DFT results

[HSE06 ΔSCF on r2SCAN+rVV10 geometries] amorphous SiO₂ bearing 4.1 OH groups per square nanometer, S atom (in O2S; bonded to 2 O, and to O of the surface) of reacted SO2 (inserted into a surface Si-O bond), coverage 0.69 per nm² (remark: its lab check passed, but had no case like this; one small patch, and a learned potential made the glass; the surface is metastable, as it has a lower form; other products may be lower): S 2p3/2 XPS peak position on a binding-energy scale zeroed at the adsorbate-free surface's vacuum level and calibrated with one measured line = 174.39 eV
[RPBE//rev-vdW-DF2] CH₃CH(CH₂)CH₃/NiAl(110), Al/Ni-terminated surface, 0.94 nm² cell (remark: not checked against measurements; at best metastable in rev-vdW-DF2; a forced packing, past saturation): E_f per adsorbate at 8.5 nm⁻² (average, referenced to CH₄(g) and H₂(g)) = 7.97 eV
[DFT-PBEsol] vulcanite CuTe, r2SCAN structure, axes a < b < c (remark: without dispersion, so weakly bound layers or chains may lie too far apart; the lattice has imaginary phonons at 295 K in one or more functionals): resistivity–mean free path product for transport along a, constant-λ approximation = 9.21 ×10⁻¹⁶ Ω m², ρλ along the b axis at constant λ = 13.3 ×10⁻¹⁶ Ω m², ρ₀λ product along c (constant mean free path approximation) = 546 ×10⁻¹⁶ Ω m², ρ×λ figure of merit (constant mean free path, from the isotropic average of the conductivity tensor) = 16.1 ×10⁻¹⁶ Ω m²
[rev-vdW-DF2] Si in place of one Co atom 0.2 Å below the Al/Co-terminated CoAl(110) surface: perpendicular height of silicon measured from the outermost atoms of the clean surface = 0.01 angstrom, Si off-centering distance = 0.21 angstrom, nearest-neighbor Si–Co distance = 2.51 angstrom, nearest-neighbor Si–Al distance = 2.59 angstrom, Bader effective charge of Si = -1.03 e, max. host atom displacement = 0.34 angstrom
[DFT-PBEsol] Ti on an Al site at the Σ5 (310)[001] symmetric tilt grain boundary of θ-phase CuAl₂, one solute atom per 0.91 nm² (remark: not checked against measurements): free-surface minus interface segregation energy per solute atom (Rice-Wang, negative = embrittling), with the solute at its as-cleaved surface site = 0.46 eV
[HSE06 on r2SCAN geometries] amorphous In-Ga-Zn oxide (In:Ga:Zn = 1:2:1), O atom (bonded to 1 In and 2 Ga; 2.42 Å from the defect) at interstitial H (charge -1; as H on metal; nearest metals Zn at 1.6 Å, In at 2.2 Å, Ga at 2.2 Å, Ga at 3.3 Å and Zn at 3.6 Å) (remark: such values missed their lab check; a learned potential made the glass; usually not the lowest form at this charge; includes a lasting rearrangement of the glass): oxygen-17 quadrupolar coupling C_Q = 4.46 MHz
[r2SCAN+rVV10] bare RuAl(110), O atom (bonded to C; one of 2 alike) of intact adsorbed W(CO)6, coverage 1.00 per nm² (remark: at best metastable, as a reacted form is lower): d(O–C) = 1.14 angstrom, Δz above the uppermost heavy atom of the adsorbate-free surface = 4.9 angstrom
[DFT-PBEsol] Ag (Fm-3m), B step (close-packed, with a triangular microfacet) on the (111) surface, unreconstructed, one layer high, from the vicinal (775) surface with terraces 15.7 Å wide, mean over the Ag atoms with 9 neighbours within 3.44 Å: displacement Δz from the ideal bulk site along the outward normal of the vicinal surface = -0.03 angstrom, average change from bulk in the lengths of bonds to neighboring atoms = -0.5 %, centroid of the occupied d-projected DOS with respect to E_F = -4.15 eV
[PBE0-D4//rev-vdW-DF2] solid Ti(C15H27NSi)(C4H6) (C15H27NSi has SMILES Cc1c(C)c(C)[c-]([Si](C)(C)[N-]C(C)(C)C)c1C, C4H6 has SMILES C=CC=C), molecular crystal, space group P212121, 4 formula units per primitive cell, an ordered model of a disordered crystal (remark: the same calculation in rev-vdW-DF2 missed its lab check on differences between like compounds): static sublimation energy without vibrational contributions = 104.4 kJ/mol, sublimation enthalpy at 298 K from the static energy with a −2RT correction = 99.4 kJ/mol, D4 dispersion contribution to the static sublimation energy = 116.5 kJ/mol
[HSE06-D3(BJ)//r2SCAN+rVV10] hydroxylated monoclinic HfO2(-111), with 2.3 terminal OH and 2.3 bridging OH per nm², reaction O-H* + HfCp2Me2 → O-Hf(C5H5)2Me* + CH4 (first ligand exchange), 1.31 nm² cell (remark: not checked against measurements): adsorption energy before reaction (negative if bound) = -1.37 eV, reaction energy ΔE, separated reactants → separated products = -2.72 eV, reaction energy from separated reactants to separated products, best site found = -2.90 eV, product-complex energy relative to the separated reactants (products adsorbed, not yet desorbed) = -3.09 eV, energy of desorption of the gaseous product = 0.37 eV
[DFT-r2SCAN] extra H atom at an interstitial site near the amorphous Al₂O₃/amorphous InGaZn₄O₇ interface, 1.1 Å into the amorphous Al2O3 from interface 1, bonded to 1 O at charge +1, bonded to 1 Ga + 1 Zn at charge -1, Fermi level at the VBM of amorphous InGaZn4O7, against H2 molecules (remark: one site in one model; its depth differs with its charge; not checked against measurements): formation energy of the -1 charge state = 3.17 eV
[rev-vdW-DF2] a 5-atom Al cluster on monolayer 1T-PtSe2, lowest form found, unreacted with the surface (remark: the same calculation in r2SCAN+rVV10 missed its lab check; rests on an intact structure that is metastable against reacting with the surface; the flat form isn't level): island binding energy per atom with respect to well-separated adatoms (> 0 if bound) = 0.32 eV, E_detach (one atom to an isolated adatom) = 0.39 eV, E_form per atom (vs. bulk metal) = 0.99 eV, cohesive energy per atom of the adsorbed cluster, including its bonding to the surface, vs. free atoms (positive = bound) = 2.35 eV, binding energy relative to separate adsorbed clusters of 3 and 2 atoms (positive if bound) = 0.99 eV
[harmonic transition-state theory on optB88-vdW//rev-vdW-DF2] elementary step *Al(CH₃)₃Cl + *Rh(CO)₂ → *Al(CH₃)₂Cl + *Rh(CH₃)(CO)₂ on the Rh(111) surface (remark: the same calculation in rev-vdW-DF2 missed its lab check on barriers; the barrier may be too low, as DFT didn't follow the whole path; only an estimate, as no saddle converged): log₁₀(k_−1/s⁻¹), reverse step, per site with θ = 1 for each reacting adsorbate, T = 300 °C = 2.4
[a collision-limit estimate on PBE0-D3(BJ)] gas-phase reaction BiMe2(NH2) → BiMe2 + NH2 (remark: not checked against measurements): log10 of the upper limit to the high-pressure-limit rate constant (s⁻¹) at 200 °C = -7.5, log10 of the upper limit to the high-pressure-limit rate constant (s⁻¹) at 300 °C = -3.2, log10 of the upper limit to the high-pressure-limit rate constant (s⁻¹) at 400 °C = -0.1
[scalar-relativistic PBE0] H–K pair (neutral atoms, isolated), lowest electronic state found, classical scattering by the repulsive part of the potential, by centre-of-mass energy (remark: not checked against measurements): momentum-transport cross section for collisions at 100 eV = 0.833 Å², momentum-transport cross section for collisions at 300 eV = 0.344 Å², momentum-transport cross section for collisions at 1000 eV = 0.0967 Å², momentum-transport cross section for collisions at 3000 eV = 0.0251 Å²
[LAK on r2SCAN geometries] amorphous 2:1:2 indium-gallium-zinc oxide, O atom (bonded to 3 In and 1 Ga; to 3 In without the defect; 3.12 Å from the defect) at an O vacancy holding one H (charge -1; as H on metal; the missing O was bonded to 3 In and 1 Ga; nearest metals Ga at 1.6 Å, In at 2.2 Å, In at 2.4 Å, In at 2.5 Å and Ga at 3.4 Å) (remark: such values missed their lab check; a learned potential made the glass; it may ionize in a larger cell; metals trap two of the electrons, and in HSE06 such forms are almost never as stable as charge +1; includes a lasting rearrangement of the glass): oxygen-17 quadrupolar coupling C_Q = 3.35 MHz
[HSE06 ΔSCF on r2SCAN+rVV10 geometries] (NH₂ + H)/AlN(101̄0) (one Al-NH₂ bond per top Al, one N-H bond per top N), N atom (in CH5AlN; bonded to 2 H and Al; accepting 2 H bonds from N, donating an H bond to N) of the adsorbed product of the step N-AlMe2* + NH3 → N-AlMe(NH2)* + CH4 (earlier: AlMe3 monomer binds at N-H and loses Me as CH4), coverage 1.08 per nm² (remark: not checked against measurements; the product may have lower forms): ΔBE(N 1s) vs. gas-phase NH₃ (reference N bonded to 3 H) = -3.80 eV
[DFT (LDA)] Mn at the Σ9 symmetric tilt GB in bcc Mo with boundary plane (114) and tilt axis [11̄0], substituting for Mo, 1.19 solute atoms per nm² (remark: the functionals differ on the solute's moment): Mn solute magnetic moment = 0.00 Bohr magnetons
[DFT (LDA)] Sr-doped m-ZrO₂ (P21/c), 3.12 cat% Sr, with 1.56% compensating O vacancies, clamped to the polar phase's (001) plane at 0% biaxial strain, in its own lowest orientation, one quasi-random Zr31SrO63 cell (remark: not checked against measurements): energy difference from the polar Pca2_1 film, E − E_film(Pca2_1) = -22.4 meV per formula unit
[DD-r2SCAN] cubic Y2O3 (Ia-3), vacancy of O, net spin 1 μB at charge +1 and 0 μB at charge 0 (remark: the host also self-traps holes; such values missed their lab check): vertical emission energy for radiative hole capture at charge state 0 = 4.15 eV, E_opt (vertical), hole photoionization to the valence band from charge +1 = 5.74 eV
[RPBE//rev-vdW-DF2] the reaction CHICO* + O* → CICO* + OH* on Ru(0001) (remark: further bonds break past the saddle; the top lies below the separated reactants or products): E_a relative to separately adsorbed reactants = 1.83 eV
[r2SCAN + T-matrix and Boltzmann transport] corundum-type Ga₂O₃, F_O center, charge +1, no free-carrier scattering, 1e20 defects/cm³, averaged over directions (remark: this method missed its lab check on dopants that give free carriers; the defect's scattering is probably a little low): lattice thermal conductivity κ_L at 300 K including only the force-constant perturbation of the defect = 15.8 W/m·K
[r2SCAN molecular dynamics] Al₂O₃, O primary knock-on atom (PKA), corundum structure, bonded to 4 Al, 190-atom cell at 0 K, kicked about 3° off [11-20], 24° from pointing at a bonded neighbour, on a line that passes 0.2 Å from the O atom 4.8 Å ahead (remark: this method missed its lab check in oxides; from the kinematics of one head-on collision with a free atom): threshold H ion energy for any lasting displacement damage = 184 eV, threshold He ion energy for any lasting displacement damage = 64.0 eV, threshold B ion energy for any lasting displacement damage = 42.6 eV, threshold F ion energy for any lasting displacement damage = 41.3 eV, threshold Ar ion energy for any lasting displacement damage = 50.2 eV, threshold As ion energy for any lasting displacement damage = 70.7 eV
[r2SCAN+rVV10] monoclinic ZrO₂ (P21/c) alloyed with Ti at 6.25% of the metal sites, clamped to the polar phase's (111) plane at +2% biaxial strain, in its own lowest orientation, one quasi-random Zr30Ti2O64 cell (remark: not checked against measurements): pseudocubic lattice parameter, shortest axis = 4.956 angstrom, intermediate edge length of the pseudocubic cell = 5.123 angstrom, longest edge of the pseudocubic cell = 5.321 angstrom